Computed values

r2SCAN on HSE06 geometries gives the complex formed by sulfur at a substitutional site and interstitial hydrogen in Si (charge 0, spin 1/2, about C3v symmetry, nucleus: Si with 4 Si at 2.35 to 2.37 Å, 3.81 Å from the atom with the most spin, mean of 6 alike) (remark: the cell is far too small for this state; the isotropic part lacks core polarization) an isotropic hyperfine constant a(²⁹Si) of -22.1 MHz and an axial spin-dipolar term b of the ²⁹Si A-tensor (A∥ = a_iso + 2b) of -1.12 MHz.

B2GP-PLYP-D3(BJ)//ωB97X-D3(BJ) gives the gas-phase ion-pair formation e⁻ + Cu(OH)(iPr-amd) → Cu(iPr-amd)⁺ + OH⁻ + e⁻ (iPr-amd: N,N'-diisopropylacetamidinato) (remark: not checked against measurements) a thermodynamic threshold energy at 0 K of 7.67 eV.

G0W0@ωB97X-D3(BJ)//ωB97X-D3(BJ) gives gaseous COCl2 (name: carbonyl chloride) a binding energy of occupied level 7 counted down from the HOMO, degenerate levels counted once of 17.2 eV, a binding energy of occupied level 8 counted down from the HOMO, degenerate levels counted once of 17.6 eV and a binding energy of occupied level 9 counted down from the HOMO, degenerate levels counted once of 19.9 eV.

r2SCAN+rVV10 predicts that a Cl atom (bonded to Si of the surface; one of 2 alike) of intact adsorbed InCl3 on bare, unpassivated NiSi(010) (space group No. 62, Pnma setting, b shortest) (coverage 0.89 × 10¹⁴ cm⁻²) (remark: the thin slab distorts; the surface is metastable, as it has a lower form; partly dissociated, with a bond stretched by over 18%; at best metastable, as a reacted form is lower) has an adsorbate–substrate bond distance d(Cl–Si) of 2.16 Å and a Δz above the uppermost heavy atom of the adsorbate-free surface of 2.1 Å.

binary-encounter-Bethe (BEB) theory on G0W0 levels//ωB97X-D3(BJ) predicts that gaseous La(SH)2 (name: bis(sulfanyl)lanthanum) (remark: not checked against measurements) has an ionization rate constant Kiz for Maxwellian electrons at Te = 2 eV of 2.7e-15 m³/s, an ionization rate constant Kiz for Maxwellian electrons at Te = 3 eV of 1.2e-14 m³/s, an ionization rate constant Kiz for Maxwellian electrons at Te = 5 eV of 4.9e-14 m³/s and an ionization rate constant Kiz for Maxwellian electrons at Te = 10 eV of 1.7e-13 m³/s.

HSE06 gives the complex formed by a silicon antisite on the carbon site and interstitial oxygen in 4H-SiC (4H polytype, charge +1, spin 1/2, on the quasi-cubic site of C, about C1 symmetry, nucleus: Si with 1 O at 1.63 Å and 3 Si at 2.12 to 2.28 Å, part of the defect and with the most spin) (remark: this charge is never the stable one; the isotropic part lacks core polarization) an isotropic hyperfine constant a(²⁹Si) of -59.5 MHz and an axial spin-dipolar term b of the ²⁹Si A-tensor (A∥ = a_iso + 2b) of -54.5 MHz.

r2SCAN+rVV10//rev-vdW-DF2 predicts that the surface reaction MoCl4(ads) + SiCl3(ads) → MoCl3(ads) + SiCl4(ads) on Si-terminated Mo5Si3(110) (remark: this method puts whole depositions too far uphill; a bond is so stretched that an adsorbate may be little more than its pieces) has an energy of reaction with all species adsorbed separately of 0.14 eV.

r2SCAN-D4/SMD//B3LYP-D4 with no outer waters predicts that the aqueous conversion of [Co(C6H8N3O2)(H2O)3]⁺ (octahedral, quartet, ligand bound by 1 amine N, 1 carboxyl O and 1 ring N, protonated at ring N) to [Co(C6H8N3O2)(H2O)4]⁺ (octahedral, quartet, ligand bound by 1 amine N and 1 ring N, protonated at ring N) (balanced by liquid water; ligand, in any protonation state: L-histidinate) (remark: not checked against measurements) has a standard Gibbs free energy change at 25 °C of 19.7 kJ/mol.